First-principles data

Task: estimate the r²SCAN on HSE06 geometries result for a vacancy of O next to a vacancy of O in alpha-Al2O3 [R-3c] (charge +1, spin 1/2, about Ci symmetry, nucleus: Al with 5 O at 1.80 to 1.97 Å, 2.92 Å from the atom with the most spin, mean of 2 alike).
Answer: ²⁷Al quadrupolar coupling constant 4.75 MHz and ∫(ρ↑ − ρ↓) dV over the atom's Voronoi cell 0.081 electrons

Task: estimate the DD-PBE0 on HSE06 geometries result for an Al-on-N antisite defect in w-aluminum nitride (charge -1, spin 1/2, about Cs symmetry, nucleus: Al with 4 N at 1.86 to 1.90 Å, 4.84 Å from the atom with the most spin, mean of 2 alike).
Answer: ²⁷Al quadrupolar coupling constant 2.78 MHz and ∫(ρ↑ − ρ↓) dV over the atom's Voronoi cell 0.007 electrons